First-principles data

hybrid DFT (HSE06) predicts that YMoN3 [#15] has a magnetization M of 0.00 Bohr magnetons per atom.
DFT (r2SCAN) gives Rb2SiSb2 [#72] a magnetization M of 0.00 Bohr magnetons per atom.
hybrid DFT (HSE06) gives MgZn2Se3 [#9] a magnetization M of 0.00 Bohr magnetons per atom.
DFT (r2SCAN) gives 2H-Si a magnetization M of 0.00 Bohr magnetons per atom.